Pb₂HfZrO₆ (P1); GGA-PBEsol; average distance between Hf and its 6 nearest neighbours: 2.088 Å